Computed values

Within r²SCAN, the 193Ir Mössbauer spectrum of CaRhIr (Imma) is found to have an isomer shift at Ir nuclei with respect to a metallic Ir absorber of 1.67 mm/s.
Within r²SCAN, PdV2S5 (No. 12) is found to have a ⟨V_Bader⟩(Pd) of 17.0 Å^3, a ⟨V_Bader⟩(V) of 8.7 Å^3 and a ⟨V_Bader⟩(S) of 21.3 Å^3.
C13H8F2N4S (No. 15) was studied in r2SCAN+rVV10, where its principal EFG component Vzz at the S site equals 22.9 ×10²¹ V/m², its sulfur electric field gradient (EFG) asymmetry parameter equals 0.39, its magnitude of CQ(S) equals 38.3 MHz, its maximum sulfur nuclear quadrupole resonance (NQR) frequency equals 19.7 MHz, its principal EFG component Vzz at the F site equals 27.6 ×10²¹ V/m² and its fluorine electric field gradient (EFG) asymmetry parameter equals 0.19.
Within r²SCAN, Ti4C2BiSb (No. 187) is found to have an optical dielectric constant (real part, 633 nm) of -4.4 and an ε2 at 633 nm of 19.